Simulation summary

| compound | space group | case | functional | integrated spin density summed over all Nb sites [electrons] | integrated spin density summed over all O sites [electrons] | integrated spin density summed over all Sn sites [electrons] | integrated spin density summed over all Zn sites [electrons] |
|---|---|---|---|---|---|---|---|
| rutile SnO₂ | P4₂/mnm | Zn_Sn–Nb_Sn complex, Q = +1, S = 1, ~C1 | DD-PBE0 on HSE06 geometries | 0.00 | 2.04 | -0.03 | 0.00 |